First-principles data

PBEsol ΔSCF on r2SCAN+rVV10 geometries predicts that a surface W atom (bonded to 10 W, and to N of the adsorbate; level with the adsorbate-free surface's top heavy atom; one of 2 alike) beside the adsorbed product of the step N2H4 → NHNH2* + H* (N2H4 dissociates at a bond to H) on adsorbate-free W (110) facet (θ = 0.88 nm⁻²) (remark: its lab check passed, but had no case like this; the product may have lower forms) has an EB(W 4f7/2) (EF = 0, calibrated to one experimental line) of 31.23 eV and a tungsten 4f7/2 core-electron binding energy shift (ΔCEBE) from the same level in the substrate of -0.16 eV.